compound  symmetry  system  functional  remark  result  observed
Gd2YS4  P4/mmm  -  r²SCAN  -  net magnetization 0.00 μ_B/atom  -
CeNi11Sb  Imm2  -  GGA-PBE  -  calculated E_gap 0.00 eV  -
orthorhombic Ca2AuSb (calcium gold antimonide)  No. 62  -  r2SCAN+rVV10  -  V/N 27.8 Å^3/atom  -
cubic Fe-Co-Ga compound Fe3Co4Ga  No. 229  double counting: fixed, kelvin: 600  PBEsol+DMFT at 600 K with a fixed double counting  -  spectral weight on magnetic ions normalised to the total at the poorer edge of the DMFT energy gap, assigned 0 if there is no gap or a broad band sets it 0.0 %  -
rhombohedral Y2NbReN6 (yttrium niobium rhenium nitride)  No. 146  -  r²SCAN  -  net magnetization 0.00 μ_B/atom  -
tetragonal Tl5Zn2F13 (thallium zinc fluoride)  No. 139  -  r²SCAN  -  formation energy from the elements -2.15 eV per atom  -
monoclinic ScCoC2 (scandium cobalt carbide)  No. 9  -  r²SCAN  -  V/N 10.7 Å^3/atom  -
Gd2ZnTe4  Fd-3m  -  r²SCAN  the magnetic order is undecided  net magnetization 0.00 μ_B/atom  -
LiPd2F5  C2/c  -  r²SCAN  -  net magnetization 0.00 μ_B/atom  -
triclinic MnSbOF5  No. 1  -  r2SCAN+U  -  formation energy from the elements -2.47 eV per atom  -
hexagonal TlNiF3  -  -  r²SCAN  -  formation energy from the elements -2.14 eV per atom  -
Mg4Ti4B6O5  R-3m  -  GGA-PBE  -  V/N 9.2 Å^3/atom  -
rhombohedral SnMo6Se2S6  No. 148  -  r²SCAN  -  net magnetization 0.00 μ_B/atom  -
rhombohedral CsInO2 (cesium indium oxide)  No. 166  -  r2SCANh  -  calculated direct gap Eg^dir 3.59 eV; ρ 6.90 g/cc; energy above the lowest-energy combination of other phases 51 meV per atom  -
CdVO3  Pnma  -  HSE06  -  calculated E_gap 2.80 eV  -
orthorhombic SmAuAs2 (samarium gold arsenide)  No. 62  -  r²SCAN  -  ρ 9.65 g/cc; energy above the lowest-energy combination of other phases 55 meV per atom; electronic density of states at the Fermi level N(EF) 0.11 per eV per atom  -
Cs3ZrAs2  Ibam  -  r2SCAN+rVV10  the magnetic order is undecided  largest atomic magnetic moment 0.46 Bohr magnetons; saturation magnetic polarisation Js 0.00 T; absolute DOS spin polarization at EF 0.0 %; energy of the lowest non-ferromagnetic order relative to the ferromagnetic state -2 meV per magnetic atom  -
Y(OH)S  P21/m  -  r2SCAN+rVV10  -  ρ 3.74 g/cc; energy above the lowest-energy combination of other phases -11 meV per atom; cohesion energy 5.46 eV per atom  -
triclinic Ra4TiSi3O12  No. 1  -  HSE06  -  V/N 17.6 Å^3/atom  -
tetragonal RbCr2Cl5 (rubidium chromium chloride)  No. 123  -  GGA-PBE  -  formation energy from the elements -1.26 eV per atom  -
Mn2Br3Cl  P21  -  a study of an altermagnet's splitting in HSE06 (with r2SCAN+U+rVV10's k-mesh correction)  -  mean AM spin splitting at the HSE06 level 0.060 eV  -
triclinic Al7CrO10(OH)4  No. 1  -  r2SCAN+U  -  largest atomic magnetic moment 2.43 Bohr magnetons; saturation magnetic polarisation Js 0.00 T; energy of the lowest non-ferromagnetic order relative to the ferromagnetic state -1 meV per magnetic atom  -
rhombohedral Ca2Lu2O5 (calcium lutetium oxide)  No. 166  -  r²SCAN  -  ρ 7.08 g/cc; energy above the lowest-energy combination of other phases 55 meV per atom; cohesion energy 6.52 eV per atom  -
orthorhombic NaLi2B2O4F  No. 72  -  r²SCAN  -  V/N 10.0 Å^3/atom  -
triclinic CH3SeCl3  No. 2  -  r2SCAN+D4  -  net magnetization 0.00 μ_B/atom  -
orthorhombic Li2BeB2O5  No. 20  -  r²SCAN  -  formation energy from the elements -2.60 eV per atom  -
β-hafnium nitride chloride  -  -  G0W0 with spin-orbit coupling  -  calculated E_gap 3.51 eV  band gap = 3.5 eV (β, indirect, approximate)
orthorhombic BePO2F3  No. 24  -  GGA-PBE  -  ρ 1.75 g/cc; energy above the lowest-energy combination of other phases -50 meV per atom; cohesion energy 5.12 eV per atom  -
GaSeBr  Pmn21  -  r2SCAN+rVV10  -  formation energy from the elements -0.83 eV per atom  -
tetragonal Th2AsP2  No. 129  -  r²SCAN  -  net magnetization 0.00 μ_B/atom  -
cubic Rb2HgNiCl6 (rubidium mercury nickel chloride)  No. 225  -  r2SCAN+rVV10  -  largest atomic magnetic moment 1.53 Bohr magnetons; saturation magnetic polarisation Js 0.00 T; energy of the lowest non-ferromagnetic order relative to the ferromagnetic state -68 meV per magnetic atom  -
rhombohedral Li2CdSi (lithium cadmium silicide)  No. 166  -  r²SCAN  -  compression modulus 51 GPa  -